Relaxed structures from a DFT study of Mo on Si's site at the Si core of the 90° Shockley partial in SiC (F-43m)

They can include metastable forms and reference structures, such as a clean host or a free molecule. Learned potentials proposed many of the starting structures, and made any amorphous part.

The defect in the dipole's cell (C288MoSi287, charge +2), relaxed in r2SCAN:
576
Lattice="15.0888 -15.1411 0.0158 16.9147 15.1411 -0.0209 0 0 12.3218" pbc="T T T"
C 15.709 -12.926 0.012
Si 17.451 -12.28 0.015
C 12.054 -10.416 0.012
C 17.393 -10.395 0.01
Si 13.834 -9.779 0.011
C 8.442 -7.883 0.019
C 13.822 -7.883 0.008
Si 15.606 -7.254 0.007
Si 10.24 -7.249 0.007
C 15.644 -5.363 0.005
C 20.926 -5.377 0.006
Si 22.7 -4.781 0.022
Si 6.601 -4.706 0.013
Si 17.432 -4.732 0.003
C 22.753 -2.899 0.023
C 27.846 -2.917 0.007
C 6.535 -2.8 0.011
Si 2.875 -2.197 0.014
Si 14.037 -2.201 0
C 2.62 -0.307 0.034
C 14.284 -0.313 -0.001
Si 0.806 0.323 0.005
Si 6.028 0.407 0.042
Si 10.968 0.498 0.018
C 16.275 2.212 -0.004
C 27.268 2.157 0.006
Si 18.083 2.845 -0.007
Si 29.042 2.828 -0.005
C 18.152 4.735 0
C 23.548 4.682 0.029
C 12.862 4.765 0.001
Si 25.351 5.326 0.006
Si 14.633 5.382 0
Si 19.951 5.355 0.005
C 9.339 7.244 -0.003
C 14.634 7.255 0.005
C 19.967 7.255 0.003
Si 11.104 7.857 0.017
Si 16.402 7.889 -0.001
Si 21.756 7.884 0.008
C 11.081 9.715 0.047
C 16.364 9.775 -0.004
C 21.733 9.792 -0.001
Si 12.828 10.357 0.005
Si 18.128 10.409 -0.006
C 18.034 12.299 -0.013
Si 14.471 12.907 -0.017
Si 23.545 2.755 0.065
Si 24.524 -2.322 0.17
C 25.057 -0.5 0.606
Mo 8.829 0.502 1.224
C 26.591 -0.494 1.316
C 13.052 -12.936 1.548
C 20.029 -10.361 1.536
Si 16.501 -9.769 1.55
C 11.13 -7.888 1.549
C 16.49 -7.883 1.546
C 21.774 -7.876 1.54
Si 12.929 -7.258 1.549
Si 18.259 -7.247 1.546
C 12.965 -5.353 1.547
C 18.291 -5.367 1.543
Si 9.365 -4.683 1.517
Si 14.773 -4.733 1.545
Si 20.066 -4.749 1.546
C 20.149 -2.867 1.539
C 14.877 -2.837 1.545
C 9.402 -2.727 1.472
Si 11.327 -2.172 1.522
Si 16.698 -2.205 1.538
C 22.172 -0.381 1.489
C 16.932 -0.318 1.523
Si 13.487 0.34 1.542
Si 18.763 0.313 1.497
Si 30.172 0.311 1.512
C 3.261 2.231 1.538
C 13.637 2.223 1.535
C 18.959 2.2 1.527
C 8.406 2.379 1.496
Si 20.796 2.804 1.533
Si 4.97 2.92 1.527
Si 15.429 2.854 1.537
Si 10.239 2.956 1.524
C 15.492 4.737 1.54
C 20.845 4.709 1.543
C 26.243 4.665 1.54
C 10.205 4.791 1.536
Si 6.688 5.417 1.514
Si 11.993 5.384 1.543
Si 17.276 5.37 1.54
C 17.289 7.26 1.541
Si 13.748 7.874 1.546
Si 19.071 7.89 1.541
C 13.712 9.748 1.548
C 19.042 9.787 1.537
Si 15.463 10.395 1.537
Si 20.82 10.426 1.538
C 15.372 12.28 1.524
Si 17.109 12.929 1.525
C 16.89 14.821 1.521
Si 14.811 -12.295 1.552
C 14.737 -10.406 1.55
Si 11.13 -9.809 1.554
Si 23.545 -7.286 1.55
Si 7.543 -7.242 1.561
C 23.542 -5.443 1.559
C 7.548 -5.301 1.551
Si 25.292 -4.835 1.625
C 3.829 -2.813 1.559
Si 21.925 -2.27 1.553
Si 26.966 -2.329 1.555
Si 5.609 -2.154 1.572
C 5.339 -0.257 1.613
C 11.679 -0.29 1.56
Si 3.465 0.347 1.567
Si 26.268 2.724 1.553
Si 22.654 5.325 1.568
C 11.983 7.24 1.556
C 22.666 7.251 1.551
C 25.263 -2.994 1.715
C 24.384 2.107 1.657
Si 23.921 0.233 1.869
C 9.071 -0.32 3.045
C 29.28 -0.337 3.012
Si 21.341 0.269 3.018
Si 27.401 0.264 2.963
C 15.715 -12.926 3.091
Si 17.457 -12.282 3.097
C 12.05 -10.424 3.09
C 17.393 -10.4 3.09
Si 13.832 -9.784 3.089
Si 19.142 -9.752 3.087
C 8.441 -7.887 3.099
C 13.823 -7.888 3.087
C 19.13 -7.885 3.085
Si 15.606 -7.256 3.086
Si 20.892 -7.265 3.083
Si 10.235 -7.242 3.087
C 15.645 -5.366 3.083
C 20.903 -5.413 3.085
C 10.255 -5.307 3.077
Si 22.669 -4.841 3.092
Si 6.645 -4.658 3.1
Si 12.08 -4.712 3.086
Si 17.431 -4.734 3.082
C 22.676 -3.018 3.089
C 27.849 -2.903 3.102
C 12.156 -2.805 3.09
C 17.534 -2.847 3.078
C 6.64 -2.68 3.101
Si 2.866 -2.201 3.093
Si 8.562 -2.157 3.065
Si 14.022 -2.198 3.085
Si 19.327 -2.222 3.076
C 2.628 -0.307 3.092
C 14.267 -0.309 3.095
C 19.545 -0.334 3.054
Si 0.819 0.324 3.074
Si 16.099 0.326 3.076
Si 10.876 0.363 3.114
C 11.005 2.243 3.067
C 16.279 2.212 3.074
C 21.657 2.157 3.096
C 27.243 2.162 3.065
C 5.825 2.349 3.074
Si 18.088 2.842 3.071
Si 29.031 2.817 3.062
Si 12.8 2.863 3.078
Si 7.553 2.996 3.077
C 12.842 4.736 3.083
C 18.156 4.735 3.077
C 23.545 4.68 3.129
C 7.572 4.826 3.058
Si 25.351 5.322 3.088
Si 9.339 5.413 3.083
Si 14.622 5.367 3.081
Si 19.956 5.356 3.082
C 14.627 7.244 3.084
C 9.338 7.256 3.082
C 19.975 7.263 3.081
Si 11.108 7.853 3.103
Si 16.397 7.883 3.081
Si 21.769 7.898 3.087
C 11.091 9.7 3.129
C 16.36 9.77 3.077
C 21.76 9.825 3.079
Si 12.827 10.36 3.095
Si 18.124 10.405 3.075
C 18.028 12.296 3.066
Si 14.465 12.916 3.057
Si 6.011 0.502 3.204
Si 23.533 2.755 3.186
Si 24.357 -2.346 3.267
C 23.844 -0.513 3.732
Si 8.102 0.521 4.342
C 22.304 -0.501 4.404
C 26.735 -0.381 4.548
C 13.038 -12.939 4.624
Si 14.804 -12.3 4.63
C 14.733 -10.41 4.63
C 20.027 -10.361 4.635
Si 11.148 -9.786 4.631
Si 16.499 -9.772 4.63
C 11.14 -7.876 4.625
C 16.487 -7.886 4.627
C 21.775 -7.869 4.626
Si 12.934 -7.253 4.625
Si 18.255 -7.251 4.625
Si 23.545 -7.275 4.64
Si 7.541 -7.243 4.64
C 12.97 -5.353 4.621
C 18.286 -5.374 4.624
C 23.544 -5.425 4.645
C 7.547 -5.308 4.638
Si 20.06 -4.762 4.623
Si 9.362 -4.686 4.635
Si 14.775 -4.732 4.622
C 20.135 -2.891 4.62
C 3.809 -2.831 4.628
C 9.398 -2.756 4.641
C 14.882 -2.841 4.618
Si 21.907 -2.326 4.611
Si 26.96 -2.271 4.632
Si 5.572 -2.155 4.638
Si 16.699 -2.205 4.617
C 16.93 -0.318 4.612
Si 3.42 0.339 4.646
Si 13.443 0.341 4.644
Si 18.741 0.316 4.598
Si 30.151 0.309 4.572
C 3.255 2.23 4.624
C 13.632 2.22 4.618
C 18.946 2.205 4.614
C 8.431 2.332 4.572
Si 15.427 2.85 4.615
Si 20.776 2.819 4.62
Si 26.339 2.804 4.638
Si 4.97 2.916 4.633
Si 10.19 2.919 4.613
C 15.49 4.735 4.62
C 20.838 4.719 4.627
C 26.279 4.709 4.623
C 10.212 4.773 4.611
Si 6.687 5.421 4.611
Si 11.985 5.378 4.628
Si 17.276 5.366 4.619
C 11.986 7.238 4.638
C 17.288 7.256 4.62
C 22.662 7.256 4.632
Si 13.749 7.871 4.627
Si 19.069 7.885 4.621
C 13.716 9.742 4.628
C 19.037 9.78 4.615
Si 15.462 10.397 4.616
Si 20.813 10.417 4.618
C 15.371 12.286 4.603
Si 17.109 12.931 4.604
C 16.891 14.824 4.586
Si 25.301 -4.822 4.684
C 25.279 -2.973 4.74
Si 11.292 -2.171 4.653
C 5.183 -0.281 4.681
C 11.57 -0.278 4.694
C 24.557 2.141 4.741
Si 22.646 5.336 4.65
Si 24.989 0.259 4.954
C 7.81 -0.287 6.012
Si 21.514 0.261 6.046
Si 8.316 -2.153 6.115
C 19.631 -0.337 6.099
C 29.363 -0.34 6.128
Si 16.097 0.325 6.146
Si 27.567 0.263 6.082
C 21.689 2.158 6.137
Si 7.577 2.951 6.126
C 7.575 4.799 6.137
C 18.032 12.299 6.148
Si 14.471 12.908 6.144
C 15.708 -12.927 6.172
Si 17.452 -12.281 6.176
C 12.054 -10.416 6.173
C 17.392 -10.396 6.171
Si 13.834 -9.78 6.172
Si 19.14 -9.736 6.167
C 8.442 -7.885 6.18
C 13.822 -7.884 6.168
C 19.135 -7.866 6.166
Si 10.241 -7.251 6.168
Si 15.606 -7.254 6.167
Si 20.902 -7.244 6.166
C 15.644 -5.363 6.164
C 20.926 -5.376 6.168
C 10.273 -5.337 6.157
Si 22.7 -4.781 6.183
Si 6.597 -4.704 6.177
Si 12.091 -4.725 6.162
Si 17.432 -4.732 6.163
C 22.753 -2.898 6.184
C 27.846 -2.916 6.168
C 6.523 -2.807 6.174
C 12.194 -2.829 6.157
C 17.537 -2.843 6.158
Si 2.873 -2.199 6.176
Si 14.036 -2.202 6.159
Si 19.337 -2.219 6.151
C 2.623 -0.308 6.193
C 14.293 -0.316 6.155
Si 0.809 0.323 6.165
Si 6.034 0.366 6.198
C 16.277 2.212 6.155
C 27.268 2.157 6.167
C 5.87 2.259 6.154
C 11.069 2.346 6.152
Si 18.082 2.844 6.153
Si 23.544 2.755 6.226
Si 29.042 2.828 6.156
Si 12.827 2.903 6.159
C 18.152 4.734 6.16
C 23.548 4.681 6.19
C 12.865 4.765 6.165
Si 25.351 5.326 6.167
Si 9.341 5.399 6.152
Si 14.632 5.381 6.163
Si 19.95 5.354 6.166
C 9.339 7.246 6.159
C 14.636 7.256 6.166
C 19.966 7.253 6.164
Si 11.105 7.858 6.181
Si 16.401 7.889 6.161
Si 21.754 7.883 6.17
C 11.082 9.717 6.208
C 16.363 9.775 6.157
C 21.73 9.788 6.16
Si 12.828 10.358 6.166
Si 18.127 10.408 6.155
Si 24.524 -2.322 6.331
Si 10.918 0.504 6.295
C 25.057 -0.499 6.767
Si 8.812 0.515 7.342
C 26.591 -0.493 7.477
C 9.412 -2.737 7.617
C 22.171 -0.38 7.649
C 8.448 2.325 7.638
C 13.053 -12.936 7.709
Si 14.811 -12.295 7.713
C 14.737 -10.406 7.711
C 20.027 -10.362 7.696
Si 11.13 -9.809 7.715
Si 16.501 -9.769 7.71
C 11.131 -7.891 7.71
C 16.489 -7.883 7.707
C 21.773 -7.876 7.702
Si 12.93 -7.259 7.709
Si 23.544 -7.285 7.711
Si 7.544 -7.238 7.722
Si 18.258 -7.246 7.706
C 12.967 -5.356 7.707
C 18.291 -5.366 7.704
C 23.542 -5.442 7.72
C 7.551 -5.3 7.711
Si 9.368 -4.673 7.673
Si 14.773 -4.733 7.705
Si 20.065 -4.748 7.707
C 20.148 -2.866 7.7
C 3.825 -2.815 7.72
C 14.88 -2.838 7.703
Si 21.925 -2.269 7.714
Si 26.966 -2.328 7.716
Si 5.604 -2.152 7.734
Si 11.341 -2.16 7.682
Si 16.7 -2.204 7.697
C 11.762 -0.303 7.731
C 16.938 -0.317 7.68
Si 3.468 0.346 7.729
Si 13.51 0.33 7.708
Si 18.765 0.313 7.656
Si 30.174 0.312 7.674
C 3.257 2.23 7.698
C 13.648 2.22 7.696
C 18.961 2.201 7.687
Si 26.268 2.724 7.714
Si 20.797 2.805 7.693
Si 4.97 2.913 7.681
Si 15.431 2.853 7.698
Si 10.201 2.957 7.684
C 15.495 4.738 7.701
C 20.846 4.71 7.704
C 26.243 4.664 7.701
C 10.219 4.799 7.699
Si 22.654 5.326 7.729
Si 6.689 5.415 7.674
Si 11.991 5.388 7.704
Si 17.277 5.37 7.701
C 11.989 7.246 7.717
C 17.29 7.26 7.702
C 22.667 7.251 7.712
Si 13.749 7.877 7.707
Si 19.071 7.89 7.702
C 13.715 9.751 7.709
C 19.041 9.787 7.698
Si 15.463 10.397 7.698
Si 20.819 10.426 7.699
C 15.373 12.281 7.686
Si 17.11 12.93 7.687
C 16.895 14.822 7.683
Si 25.292 -4.834 7.786
C 5.322 -0.261 7.782
C 24.384 2.107 7.818
C 25.263 -2.994 7.876
Si 23.92 0.233 8.03
C 9.115 -0.281 9.055
Si 27.401 0.264 9.124
Si 19.141 -9.751 9.243
C 13.823 -7.888 9.248
C 19.129 -7.883 9.245
Si 15.606 -7.256 9.247
Si 20.891 -7.265 9.242
Si 10.237 -7.241 9.246
C 15.645 -5.365 9.245
C 20.902 -5.412 9.246
C 10.259 -5.308 9.233
Si 12.084 -4.714 9.245
Si 17.431 -4.733 9.244
C 22.675 -3.017 9.25
C 12.169 -2.812 9.248
C 17.534 -2.846 9.239
Si 14.032 -2.196 9.244
Si 19.326 -2.22 9.237
Si 8.599 -2.115 9.185
C 19.545 -0.333 9.216
C 29.28 -0.336 9.173
Si 0.822 0.325 9.238
Si 16.116 0.326 9.238
Si 21.341 0.27 9.179
Si 10.888 0.351 9.226
C 11.018 2.239 9.215
C 16.287 2.213 9.234
C 27.243 2.163 9.226
C 5.819 2.355 9.234
Si 18.092 2.843 9.232
Si 29.031 2.817 9.223
Si 12.798 2.862 9.229
Si 7.568 2.964 9.172
C 12.846 4.737 9.242
C 18.159 4.736 9.238
C 7.577 4.809 9.208
Si 25.351 5.323 9.249
Si 9.341 5.411 9.231
Si 14.622 5.368 9.24
Si 19.958 5.358 9.243
C 14.629 7.246 9.245
C 9.337 7.257 9.243
C 19.977 7.265 9.242
Si 16.398 7.885 9.241
Si 21.771 7.902 9.247
C 16.361 9.771 9.238
C 21.764 9.83 9.239
Si 18.125 10.406 9.236
C 18.029 12.297 9.228
Si 14.466 12.917 9.218
C 15.714 -12.926 9.253
Si 17.456 -12.282 9.255
C 12.05 -10.424 9.252
C 17.392 -10.4 9.251
Si 13.832 -9.784 9.25
C 8.442 -7.886 9.259
Si 22.669 -4.841 9.253
Si 6.652 -4.646 9.256
C 27.849 -2.902 9.263
C 6.651 -2.667 9.257
Si 2.868 -2.2 9.254
C 2.634 -0.306 9.26
C 14.307 -0.311 9.256
C 21.658 2.157 9.257
Si 23.533 2.756 9.347
C 23.545 4.681 9.29
Si 11.108 7.853 9.261
C 11.091 9.701 9.29
Si 12.828 10.361 9.255
Si 24.357 -2.346 9.428
Si 5.994 0.507 9.362
C 23.844 -0.513 9.893
Si 8.107 0.523 10.345
C 22.304 -0.501 10.565
C 26.734 -0.381 10.709
Si 30.151 0.309 10.733
C 8.434 2.32 10.715
Si 10.192 2.916 10.738
C 16.89 14.824 10.748
C 13.038 -12.939 10.785
Si 14.804 -12.3 10.791
C 14.733 -10.41 10.792
C 20.026 -10.356 10.793
Si 11.148 -9.785 10.792
Si 16.499 -9.771 10.79
C 11.14 -7.875 10.787
C 16.487 -7.886 10.788
C 21.776 -7.873 10.784
Si 12.935 -7.252 10.787
Si 18.255 -7.25 10.785
Si 23.545 -7.275 10.797
Si 7.543 -7.24 10.799
C 12.971 -5.353 10.783
C 18.286 -5.373 10.785
C 23.544 -5.426 10.806
C 7.551 -5.302 10.796
Si 20.059 -4.762 10.784
Si 25.301 -4.823 10.844
Si 9.368 -4.683 10.783
Si 14.776 -4.732 10.784
C 20.135 -2.89 10.781
C 3.816 -2.826 10.788
C 14.884 -2.84 10.782
C 9.414 -2.741 10.778
Si 21.907 -2.326 10.772
Si 26.96 -2.271 10.793
Si 5.584 -2.151 10.793
Si 11.311 -2.171 10.798
Si 16.701 -2.204 10.78
C 11.617 -0.282 10.807
C 16.936 -0.317 10.78
Si 3.422 0.343 10.818
Si 13.473 0.342 10.785
Si 18.744 0.317 10.763
C 3.252 2.232 10.787
C 13.641 2.222 10.772
C 18.948 2.206 10.777
Si 20.777 2.82 10.782
Si 26.339 2.805 10.799
Si 4.961 2.925 10.777
Si 15.433 2.852 10.772
C 15.493 4.736 10.78
C 20.839 4.721 10.788
C 26.279 4.71 10.784
C 10.213 4.771 10.766
Si 22.647 5.338 10.811
Si 6.689 5.416 10.752
Si 11.986 5.378 10.78
Si 17.278 5.368 10.779
C 11.986 7.237 10.798
C 17.29 7.257 10.781
C 22.664 7.259 10.793
Si 13.749 7.871 10.786
Si 19.071 7.887 10.781
C 13.716 9.742 10.788
C 19.04 9.783 10.776
Si 15.463 10.397 10.777
Si 20.817 10.421 10.776
C 15.371 12.286 10.764
Si 17.11 12.931 10.765
C 25.278 -2.973 10.901
C 5.199 -0.275 10.859
C 24.557 2.141 10.902
Si 24.989 0.259 11.115
C 7.891 -0.318 12.069
Si 21.515 0.261 12.209
Si 27.566 0.263 12.243
Si 7.556 2.963 12.233
Si 19.14 -9.735 12.327
C 19.136 -7.866 12.326
Si 20.903 -7.246 12.325
C 10.271 -5.329 12.317
Si 12.092 -4.723 12.324
C 12.191 -2.823 12.32
C 17.537 -2.844 12.321
Si 8.341 -2.2 12.254
Si 19.338 -2.219 12.313
C 19.632 -0.337 12.263
C 29.362 -0.34 12.288
Si 16.097 0.325 12.312
C 21.689 2.158 12.298
C 5.861 2.277 12.31
C 11.068 2.345 12.296
Si 12.841 2.906 12.308
C 7.575 4.801 12.292
Si 9.341 5.399 12.3
